Q: What does PBEsol give for Sr/Nb co-substituted Pca2₁ ZrO2 (Sr on 6.25% of cation sites, Nb on 12.5% of cation sites) (stress-free, one quasi-random Zr26Nb4Sr2O64 cell, uniform polarization reversal with oxygen crossing the cation planes, through Pbcm) (remark: not checked against measurements)?
A: The switching barrier is 116.0 meV per formula unit, the energy of the reversed state relative to the start, with the dopants left in place is 2.2 meV per formula unit and the spontaneous polarization (half the charge switched along c) is 72.0 μC/cm².

Q: What does LDA give for MoS2 (6 layers) in stacking configuration AbA→BcB→CaC→AbA→CaC→BcB (sites lettered from the bottom, anions in capitals) (remark: not checked against measurements)?
A: The valence band maximum relative to the vacuum above is -5.295 eV and the conduction band minimum relative to the vacuum above is -4.558 eV.

Task: estimate the optB88-vdW//rev-vdW-DF2 result for the reaction CuH* + H* → Cu* + H2* on Al/Cu-terminated η2-CuAl(001) (axes b < c < a) (remark: the same calculation in rev-vdW-DF2 missed its lab check; the saddle is only one stage's, and another may be higher; a lower minimum lies just before the saddle; DFT didn't follow the whole path).
Answer: activation barrier from the separately adsorbed reactants 1.01 eV

Q: What does r2SCAN-D4/SMD//B3LYP-D4 with 12 explicit outer waters give for the aqueous equilibrium [Cu(H2O)6]²⁺ + C6H12NO4⁻ ⇌ [Cu(C6H12NO4)(H2O)2]⁺ + 4 H2O (ligand, in any protonation state: bicinate) (remark: the same calculation in ωB97M-V/SMD missed its lab check; the method's mean absolute error on like measurements is 2.9 log units)?
A: The log10 of the binding constant at 25 °C is 16.3.

Q: What does r2SCAN+rVV10 give for a free-standing ZrO2 slab (parent phase: polar orthorhombic Pca21, orientation: (001), cation layers: 6) (polar axis c, with 1 × (O added as a peroxide) on each face per 27 Å² cell, faces named by its polarization as cut) (remark: not checked against measurements; the film left that phase as it relaxed, and what it became depends on the search; rough, as the bare film leaves this phase)?
A: The energy change from the bare film (per O added as a peroxide, taking up O2, negative if favorable) is 0.006 eV.

Task: estimate the r2SCAN on HSE06 geometries result for Ta on Ge's site in diamond-cubic Ge (Fd-3m) (at the measured lattice, charge -1, spin 1, about Td symmetry, nucleus: Ta with 4 Ge at 2.52 Å, part of the defect and with the most spin) (remark: transition-metal guests' couplings missed their lab check; the orbital term is left out, and may be large; the isotropic part lacks core polarization; in a test radical the isotropic part was over 25% off the all-electron value).
Answer: axial ¹⁸¹Ta hyperfine coupling b (A∥ = a + 2b) 0.00 MHz

Q: What does PBEsol on r2SCAN geometries give for Au solute in Ni2Al3 (P-3m1) (rich limits set by the pure elements or spontaneous vacancies, ignoring other compounds) (remark: the same calculation in r2SCAN missed its lab check; this route is in doubt)?
A: The equilibrium activation energy of diffusion by Ni vacancies, from its most stable site (Ni-rich) is 5.39 eV, the equilibrium activation energy of diffusion by Al vacancies, from its most stable site (Ni-rich) is 2.94 eV, the equilibrium activation energy of diffusion by Ni vacancies, from its most stable site (Al-rich) is 3.09 eV and the equilibrium activation energy of diffusion by Al vacancies, from its most stable site (Al-rich) is 5.82 eV.

Task: estimate the rev-vdW-DF2 result for the reaction Rh(CH2CHCH2)(CO)2* → Rh(CH2CHCH2)(CO)* + CO* on Si-terminated MnP-type RhSi(011) (axes b < a < c) precovered with 20.2 Rh per nm² (1.58 nm² cell) (remark: this method missed its lab check on clean surfaces' barriers; the surface itself rearranges; the clean surface's value is doubtful; it binds differently on the clean surface).
Answer: energy of the transition state less that on the clean surface, both relative to the gas -2.07 eV

Task: estimate the LAK on r2SCAN geometries result for an In atom (with a share of the trapped electrons; neighbours O at 2.16, 2.18, 2.31 and 2.57 Å; nearest metal Zn at 2.68 Å; 2.62 Å from the defect) at an O vacancy holding one H (charge -1; as H on metal; the missing O was bonded to 2 In and 2 Zn; nearest metals Zn at 1.8 Å, Zn at 1.9 Å, In at 2.1 Å, In at 2.6 Å and Zn at 3.7 Å) in amorphous In-Ga-Zn oxide (In:Ga:Zn = 3:1:1) (remark: such values missed their lab check, which had only other elements; a learned potential made the glass; it may ionize in a larger cell; metals trap two of the electrons, and in HSE06 such forms are almost never as stable as charge +1).
Answer: quadrupole coupling C_Q of ¹¹⁵In -292 MHz and field-gradient asymmetry η 0.64

Task: estimate the DD-PBE0 result for H interstitial in amorphous In-W-Zn-O (In:W:Zn = 3:1:2) (155-atom sample no. 6, Fermi level at the conduction band minimum, against ½H2) (remark: a learned potential made the glass; the activation energy is too high, to judge by measurements on In-Ga-Zn oxides).
Answer: lowest formation energy plus long-range migration barrier (charge +1) 0.98 eV

Task: estimate the B2GP-PLYP-D3(BJ)//ωB97X-D3(BJ) result for the gas-phase dissociative electron attachment e⁻ + ScCl3(NMe3) → ScCl2(NMe3) + Cl⁻ (remark: not checked against measurements).
Answer: thermochemical threshold energy at 0 K 2.00 eV

Task: estimate the r2SCAN on r2SCAN+rVV10 geometries result for the reaction Si-O + H2S → Si-SH + H-O of one molecule with one Si-O bond in OSG (SiCOH) with a Si-CH2-Si to Si-O-Si ratio of 1:3 (Si32C16O48H32 cell) (at one 1.63 Å bond picked as typical, with the attacked Si bonded to 4 O, and the leaving O to 2 Si at an angle of 144° to the bond) (remark: the same calculation in r2SCAN+rVV10 missed its lab check on reaction energies; the glass is a bond-switching model).
Answer: reaction energy (from the free gas and the empty glass, negative if favourable) 2.31 eV

Q: What does r2SCAN give for ZnTe (F-43m) with Al on 6.25% of the Zn sites (1.1×10²¹ cm⁻³) (periodic array of neutral dopants, at the undoped r2SCAN+rVV10 lattice) (remark: not checked against measurements; rough, as the carriers share unlike valleys)?
A: The mean linear lattice strain if the cell were freed is 0.415 %, the linear lattice strain per dopant density is 3.73 Å³ and the theoretical change in the band gap from the dopants' lattice strain alone is -0.064 eV.

Q: What does PBEsol give for the band of the antisymmetric N-H stretch of weakly hydrogen-bonded NH2 bonded to Si (5 modes per cell) at the reacting site before the step N-MoF5* + N2H4 → N-MoF4(NHNH2)* + HF (earlier: MoF6 binds at N-H and loses F as HF; one surface proton had also moved) on β-Si3N4(0001) covered with NH2 (6.0 nm⁻²) and NH (6.0 nm⁻²) (1.5 nm² cell) (remark: not checked against measurements)?
A: The infrared intensity (per cell, field normal to the surface) is 34 km/mol.

Task: estimate the RPBE + transition-state theory with a kT/h prefactor result for a threefold-coordinated Ge with a dangling bond, bonded to two Ge and one Si, near the interface of SiO2 on strain-relaxed Si0.25Ge0.75(001) (0.5 Å into the Si0.25Ge0.75 from interface 2, total charge 0, reaction: Ge-H → bare Ge + H in a nearby bond) (remark: one path at one site in one model; more than one step, with one saddle converged; the same calculation in HSE06 missed its lab check).
Answer: log10 of the zero-point-corrected forward rate per second (at 125 °C) -8.8, log10 of the zero-point-corrected forward rate per second (at 400 °C) 0.3, log10 of the zero-point-corrected reverse rate per second (at 125 °C) 6.0 and log10 of the zero-point-corrected reverse rate per second (at 400 °C) 9.0

Task: estimate the r2SCAN+rVV10 result for an N atom (in H3N2; bonded to H and N, and to 2 Al of the surface) of the adsorbed product of the step N2H4 → NHNH2* + H* (N2H4 dissociates at a bond to H) on pristine aluminum (111) substrate (coverage 0.91 per nm²) (remark: the product may have lower forms).
Answer: bond length N-H 1.02 Å, bond length N-N 1.46 Å, shortest bond length N-Al (to the surface) 2.03 Å, longest bond length N-Al (to the surface) 2.04 Å and height above the adsorbate-free surface's top heavy atom 1.4 Å

Task: estimate the rev-vdW-DF2 result for the band of the skeletal bend at B bonded to two F and two Rh (mixed with the symmetric B-F stretch of F bonded to B; the higher in wavenumber of 2 such; one mode per cell) at the reacting site before the step F* + BF2* → BF3 (earlier: BF3 dissociates at its bond to F) on bare Rh(111) (1.0 nm² cell) (remark: such values missed their lab check in r2SCAN+rVV10).
Answer: harmonic wavenumber 534 cm-1

Task: estimate the r2SCAN molecular dynamics result for a recoiling N atom in BN (hexagonal BN structure, bonded to 3 B, 192-atom cell at 0 K, at r2SCAN+rVV10's lattice, kicked along [-0.1 -0.52 0.62 1], 77° from pointing at a bonded neighbour, on a line that passes 1.2 Å from the B atom 3.0 Å ahead) (remark: not checked against measurements).
Answer: energy stored in the relaxed damage (after a recoil of 24.8 eV) 9.35 eV

Task: estimate the r2SCAN result for an O atom (bonded to 1 In, 2 Ga and 1 Zn; 2.80 Å from the defect) at an O vacancy holding one H (charge -1; as H on metal; the missing O was bonded to 2 Ga and 1 Zn; nearest metals Ga at 1.3 Å, Ga at 1.7 Å, Zn at 2.1 Å, Ga at 3.0 Å and Ga at 3.5 Å) in amorphous In-Ga-Zn oxide (In:Ga:Zn = 1:4:1) (remark: not checked against measurements; a learned potential made the glass; metals trap two of the electrons, and in HSE06 such forms are almost never as stable as charge +1; without the cell's charged background, about 0.2 eV higher per unit of positive charge; with the core hole its sign may differ).
Answer: initial-state O 1s binding-energy shift (relative to its element's mean in the defect-free film) 0.49 eV and initial-state O 1s binding-energy shift (relative to the same atom without the defect) 0.40 eV

Q: What does LDA give for zinc blende ZnO doped with Ge on 2.08% of cation sites, charge-compensated by cation vacancies on 2.08% of cation sites (stress-free, one quasi-random Zn46GeO48 cell) (remark: not checked against measurements)?
A: The energy relative to the wurtzite phase is 15.4 meV per formula unit.

Task: estimate the PBEsol with a finer k-mesh on r2SCAN+rVV10 geometries result for a shorted capacitor of polar (Pca21) ZrO2 (001) between Ti-ended TiN(111) electrodes (8 cation planes thick, rock-salt TiN strained to fit the film, abrupt single-domain model, polarization counted from cubic fluorite, with 1/2 O added and 1/2 H added for each outermost cation at its top interface, at the top electrode) (remark: the same calculation in r2SCAN+rVV10 missed its lab check; a band edge is near the Fermi level in r2SCAN+rVV10, so carriers may spill into the film; electrons in the film probably pin an interface's barrier; includes any change in the interface's bonding).
Answer: change in the electron barrier on polarization switching (pointing away from the electrode minus toward it) 0.09 eV

Q: What does r2SCAN on HSE06 geometries give for the O_i-Be_Si complex in 4H-SiC (P6_3mc) (4H polytype, charge -1, spin 1/2, on the quasi-cubic site of Si, about Cs symmetry, nucleus: Si with 1 O at 1.67 Å and 3 C at 1.83 to 1.87 Å, 2.49 Å from the atom with the most spin)?
A: The net spin on the atom (in its Voronoi cell) is 0.014 electrons.

Task: estimate the DD-PBE0 on HSE06 geometries result for La on Hf's site next to a vacancy of O in HfSiO4 (I41/amd) (charge 0, spin 1/2, about Cs symmetry, nucleus: Hf with 8 O at 2.09 to 2.27 Å, 3.62 Å from the atom with the most spin) (remark: this charge is never the stable one; the isotropic part lacks core polarization).
Answer: isotropic ¹⁷⁷Hf hyperfine coupling a 24.7 MHz and axial ¹⁷⁷Hf hyperfine coupling b (A∥ = a + 2b) 2.08 MHz

Task: estimate the optB88-vdW//rev-vdW-DF2 result for the reaction HCOOH* → HCOO* + H* on Mo(110) precovered with 10.7 CO per nm² (1.12 nm² cell) (remark: the same calculation in rev-vdW-DF2 missed its lab check on clean surfaces' barriers; any barrier to entering the layer is left out).
Answer: energy of the transition state relative to the gas-phase reactant 0.16 eV

Task: estimate the PBEsol result for the band of the bend of SiH bonded to B, two Si and Sn (2 modes per cell) at the reacting site after the step BH3(g) → BH2* + H* (at the two atoms of one dimer (bare Si and bare Sn)) on bare silicon (001) surface with a 2×1 reconstruction (2.4 nm² cell) (remark: not checked against measurements; the product may have lower forms; rough, from few k-points).
Answer: infrared intensity (per cell, summed over both in-plane directions) 800 km/mol

Q: What does PBEsol give for the band of the O-H stretch of hydrogen-bonded OH bonded to Si (one mode per cell) at the reacting site before the step O-Ru(C5H5)* + H2O → O-Ru(OH)* + CpH (earlier: RuCp2 binds at O-H and loses Cp as CpH) on alpha-cristobalite SiO2 (101) surface carrying 4.9 × 10¹⁴ single silanols/cm² (1.6 nm² cell) (remark: such values missed their lab check in r2SCAN+rVV10)?
A: The harmonic wavenumber is 3279 cm-1.

Task: estimate the r2SCAN-D4/SMD//B3LYP-D4 result for the aqueous oxidation of the Si-As bond of Si(OH)3-AsH2 (a cluster model of arsenic-doped silicon) by peracetic acid (3 further explicit waters, etchant at 1 mol/L, a second alternative to the lowest path found, multistep oxidation) (remark: this method missed its lab check).
Answer: Gibbs energy barrier at 25 °C (largest rise from the reactants or any minimum reached first) 56.1 kJ/mol

Q: What does r2SCAN+rVV10 give for N/CoSi2(111) (Si-Co-Si trilayer termination) at 0.9 N nm⁻², from the clean surface (1.10 nm² cell) (remark: a rebuilt layer, which a real surface needn't reach; r2SCAN+rVV10's magnetism here may be an artefact)?
A: The number of broken back bonds in the cell is 3.

Task: estimate the r2SCAN ΔSCF on r2SCAN+rVV10 geometries result for a surface Al atom (bonded to 3 O, and to F of the adsorbate; 0.3 Å above the adsorbate-free surface's top heavy atom; one of 3 alike) beside intact adsorbed TiF4 on clean α-Al2O3(0001) (coverage 0.73 per nm²) (remark: its lab check passed, but had no case like this; partly dissociated, with a bond stretched by over 18%; its calibration, in a metal, may not carry over).
Answer: core-level Al 2p3/2 binding energy (from the vacuum level of the adsorbate-free surface, calibrated to one measured line) 79.14 eV

Q: What does r2SCAN give for an O atom (bonded to 1 Ga and 2 Zn; 2.69 Å from the defect) at an O vacancy (charge +2; the missing O was bonded to 2 Ga and 1 Zn; nearest metals Ga at 1.6 Å, Ga at 2.0 Å, Zn at 2.0 Å, Zn at 3.0 Å and Zn at 3.4 Å) in a-Ga-Zn-O (cation ratio Ga:Zn = 1:1) (remark: such values missed their lab check; a learned potential made the glass; includes a lasting rearrangement of the glass)?
A: The quadrupole coupling C_Q of ¹⁷O is 5.09 MHz and the field-gradient asymmetry η is 0.58.

Q: What does PBE0-D3(BJ)//ωB97X-D3(BJ) give for the reactant complex of the gas-phase abstraction Al(CH3)2Cl + Br → Al(CH2)(CH3)Cl + HBr (doublet) (remark: not checked against measurements)?
A: The enthalpy at 298 K relative to the separated reactants is -128.1 kJ/mol.

Q: What does RPBE//rev-vdW-DF2 give for the elementary step *OH → *H + *O on the Si/Ti-terminated (0001) surface of Ti5Si3 (remark: not checked against measurements; the program warned about an electronic state; an adsorbed atom has sunk below the surface)?
A: The reaction energy (each species adsorbed separately) is -2.00 eV.